BEEF-vdW predicts that cubic terbium dialuminide (TbAl2) [Fd-3m] has a D(E) averaged from about 0.4 eV below to about 0.4 eV above EF of 1.852 states/eV per atom, a spin polarization around the Fermi energy of -71.60 % and a max. atomic spin moment ms of 5.753 Bohr magnetons. r2SCAN gives tetragonal Ta4FeP [P4/mcc] a D(E) averaged from about 0.4 eV below to about 0.4 eV above EF of 0.747 states/eV per atom. PBEsol gives Ga_In in monoclinic Y4InS2 [P21/m] (1 out of 4) a D(E) averaged from about 0.4 eV below to about 0.4 eV above EF of 0.628 states/eV per atom. HSE06 predicts that V_Sn[0] in tetragonal Ba2SnBi2 [P4/mbm] (30-atom simulation cell) has a D(E) averaged from about 0.4 eV below to about 0.4 eV above EF of 0.344 states/eV per atom. BEEF-vdW gives Ta substituting for Nb (site 2 of 3) in Nb5Ir4Zn [P4/mmm] (1 in 20) a D(E) averaged from about 0.4 eV below to about 0.4 eV above EF of 0.812 states/eV per atom. vdW-DF2 gives a neutral N interstitial in Sr2Au3CuGa4 [C222] (30-atom cell) a D(E) averaged from about 0.4 eV below to about 0.4 eV above EF of 0.407 states/eV per atom. HSE06 gives Zn_In in orthorhombic PdAu5In2 [Pbam] (dopant: Zn, 25%) a D(E) averaged from about 0.4 eV below to about 0.4 eV above EF of 0.276 states/eV per atom. r2SCAN predicts that orthorhombic Sc2Pd2Ge3 [Cmcm] has a D(E) averaged from about 0.4 eV below to about 0.4 eV above EF of 0.432 states/eV per atom.